DFT results

Formula; Space group; Case; Method; Result
L12 Fe₃Ga; -; [111] axis strained uniaxially by -0.75%; PBEsol+SOC; magnetic moment 1.71 μ_B/atom
Cu₄MgCd₃Bi₄; P4̄3m, no. 215; -; vdW-DF3-opt1; electronic DOS in a window of about ±0.4 eV centered on the Fermi energy 0.318 states/eV per atom
AgBSe₂; C2/c, no. 15; -; WC; computed E_gap 0.69 eV
MgAl₂Se₂S₂; C2, no. 5; -; r²SCAN; "a-axis length 12.73 Å; b 5.283 Å; lattice constant c 5.338 Å; calculated density 3.035 g/cm^3; average nearest-neighbour interatomic distance 2.333 Å; β angle of the conventional unit cell 113.8 °"
YPd; Cmcm, no. 63; -; BEEF-vdW; volume 22.9 Å3/atom
FeNbGe2; Pmmn; spins up-up-down-down; rev-vdW-DF2; magnetic moment 0.00 μ_B/atom
ZrMo₂Si₃C₆; P3m1, no. 156; -; PET-OMat-S (machine-learned potential); volume 12.2 Å3/atom
TlHF2; P63/mmc; -; r²SCAN; electron effective mass 0.58 m_0
Zr₄AsSe₅; C2/m, no. 12; ε_biax = +2.4% in the (001) plane, all other strains zero; MACE-MPA-0 (machine-learned potential); "ΔE vs. the undeformed cell 11.54 meV/atom; mean in-plane stress (negative in compression) 3.025 GPa"
La2HfRh4Ge3; P-4m2; +2% biaxial strain in the (100) plane; r²SCAN-L; computed E_gap 0.00 eV
Ba3SnTe3S; Cm; -; r²SCAN; computed minimum direct energy gap 1.598 eV
pretulite (ScPO₄); -; uniaxial strain ∥ [100]: +2.4%, transverse dimensions constant; HSE; computed minimum direct energy gap 6.845 eV